Simulation summary

* silanol-terminated SiO2 (α-cristobalite, (101) face) with 4.9 single ≡Si–OH sites per nm², C atom (in C4H10Ga; bonded to 2 H, C and Ga; one of 2 alike) of the adsorbed product of the step O-H* + GaEt3 → O-GaEt2* + C2H6, areal coverage of 0.61 per square nanometer: HSE06 ΔSCF on r²SCAN+rVV10 geometries (remark: its lab check passed, but had no case like this; the product may have lower forms) core-level C 1s binding energy (from the vacuum level of the adsorbate-free surface, calibrated to one measured line) 289.16 eV